Compound; Space group; Theory; Remark; Result
CoAl₇; Fm3̄m; HSE; doubtful: a missing or small moment may come from starting with too little spin, or none; softest optical mode frequency at q = 0 (negative if unstable) 77.06 cm^-1
Au₃Pd₂; I4/mmm; r2SCAN+SOC; doubtful; D(E) averaged from about 0.2 eV below to about 0.2 eV above EF 0.442 states/eV per atom